First-principles data

Task: estimate the DD-RSH-CAM result for a palladium substitutional on hafnium (Pd$_\text{Hf}$) in zircon-type hafnium orthosilicate (remark: this charge state isn't settled).
Answer: closest palladium–oxygen distance, charge state -2 2.18 Å, displacement of Pd from the lattice site in charge state -2 0.02 Å, closest palladium–oxygen distance, charge state -3 2.25 Å and displacement of Pd from the lattice site in charge state -3 0.01 Å